First-principles data

Ta-Ru-Co-Ga compound TaRuCoGa (space group F4̄3m, #216), (111) in-plane biaxial strain of -1% | r²SCAN | net moment: 0.3 μB/atom
Al₂Co₂RhIrTi₂ (space group P4̄m2, #115) | PBEsol | net moment: 0.2 μB/atom
BaNi4InO7 (space group F-43m), spins parallel | r²SCAN | net moment: 0.7 μB/atom
strontium rhodium oxide (SrRh₂O₆) (space group P3̄1m, #162) | r2SCAN-L | net moment: 0.3 μB/atom
Ni₂SiO₄ spinel | WC | net moment: 0.6 μB/atom
PuGe (space group Pnma), +1.5% biaxial strain in the (100) plane | r²SCAN | net moment: 2.9 μB/atom
magnesium nickel oxide (MgNi₂O₄) (space group I4₁/a, #88), spins antiparallel between neighbouring (110) planes | LDA | net moment: 0.0 μB/atom
TiCrNi6 (space group Pmm2) | PBEsol | net moment: 0.0 μB/atom
ScNiO3 (space group Pnma), spins alternating (001) planes | PBEsol | net moment: 0.0 μB/atom
C₄H₁₂Br₂CuN₂₀ (space group P4nc, #104) | r2SCAN-L | net moment: 0.0 μB/atom
LaCoSi (space group P4/nmm) | PBEsol | net moment: 0.1 μB/atom
rock-salt USb | PBEsol | net moment: 1.3 μB/atom